DFT results

According to vdW-DF2, adsorbed Si<sub>2</sub>H<sub>6</sub> on bare Pt(111) (coverage 0.94 per nm², reacted: split into 2 × SiH (on Pt) and 4 × H (on Pt), 4 Si-H and 1 Si-Si bonds opened) has a min. d(Si–Pt), adsorbate Si to surface Pt of 2.31 Å.